Ge1 La1 O1 Rh1 (1 0 0) surface (space group P4/nmm), 6.2 Å slab | DFT-HSE06 | calculated band gap: 0.00 eV
Ag2 Au1 Pt1 (space group R-3m) | DFT-PBEsol | elastic Debye temperature: 230.6 K
Cd3HgSe2S2 (space group Amm2) | PBEsol+D3 (remark: doubtful: it includes the strain energy of another functional's geometry) | energy of mixing from Cd3HgS4 and Cd3HgSe4 in the Amm2 structure: 5.256 meV/atom
Cu1 K1 Te1 (space group P63/mmc), Zn_Cu defect, site fraction 1/8 | DFT-PBEsol (remark: doubtful) | net spin moment of the cell: 0.334 μB | largest spin moment on one atom: 0.048 μB
Ba2ZnSi2O7 (space group C2/c), H substituting for O (site 4 of 4), 1 in 14 | AM05 (remark: doubtful: it includes the strain energy of another functional's geometry) | substitution energy: 6.00 eV
α-cristobalite GeO2 (space group P41212), In substituting for Ge, 1 in 8 | DFT-r2SCAN | substitution energy: 3.49 eV
Br1 H1 K2 O1 (1 0 0) surface (space group P21/m), 19.0 Å slab | LAK (remark: doubtful: it includes the strain energy of another functional's geometry) | surface energy: 0.26 J/m2
Cs1 P2 Rb1 Zn2 (11-20) surface (space group P-3m1), 4.1 Å slab | DFT-r2SCAN | surface energy: 0.35 J/m2